Q: What does PET-MAD-S 1.6 (machine-learned potential) give for KScO2 [R-3m] (+1.5% uniaxial strain along [1-100])?
A: The energy relative to the unstrained cell is 1.951 meV/atom and the uniaxial stress, positive in tension is 2.988 GPa.

Q: What does GFN1-xTB (tight binding) give for zinc-blende InP [F-43m] (+3% biaxial strain in the (001) plane, other dimensions held)?
A: The energy relative to the unstrained cell is 20.31 meV/atom and the mean in-plane stress, positive in tension is 3.790 GPa.